GLLB-SC gives orthorhombic Mg3Cd2Zn3S8 (Cmm2, no. 35) a hole mass (harmonic mean over directions) of 0.604 m_e.
r2SCAN meta-GGA predicts that orthorhombic Ca2SnTiO6 (Pmm2, no. 25) has a hole mass (harmonic mean over directions) of 1.544 m_e, a shear modulus (Hill average) of 54.76 GPa, a Young's modulus (Hill average) of 144.4 GPa, a Poisson's ratio (Hill average) of 0.319 and a longitudinal speed of sound in a polycrystal of 6.725 km/s.